DFT results

self-trapped holes (a peroxide at charge +2) in amorphous Ga-Zn oxide (Ga:Zn = 1:1), mean across valence-band-edge sites by HISS (remark: a learned potential made the glass; not checked against measurements, and a related check on crystals missed) -> E_c − ε(2+/0) 2.67 eV, ε(2+/0) − E_v 1.19 eV